K2SF4Cl2 in I4/m / HSE06 (remark: doubtful) / mean electron effective mass 1.22 electron masses